Computed values

r2SCAN with HSE06's shift run on Te-Se-Ga-Ge glass (29 at.% Se, 24 at.% Ga and 5 at.% Ge, balance Te) (remark: a learned potential made the glass) finished: refractive index at 1550 nm = 3.439
r2SCAN+rVV10 run on SiMgON glass (26.1 at.% Si, 15.3 at.% Mg, 40.4 at.% O and 18.1 at.% N) (remark: a learned potential made the glass) finished: mass per unit volume = 2.803 g/cm³, Young's modulus E = 130 GPa, average coordination number of the cations = 4.25, mean bond length = 1.829 Å, energy of formation from the elements = -2.36 eV atom⁻¹
r2SCAN with HSE06's shift run on Se-Te-P-S glass (24 at.% Te, 11 at.% P and 7 at.% S, balance Se) (remark: a learned potential made the glass) finished: refractive index at 1550 nm = 3.145
DFT-r2SCAN run on Zr-Ti-O glass (cation ratio Zr:Ti = 71:29) (remark: a learned potential made the glass) finished: static dielectric constant = 26.2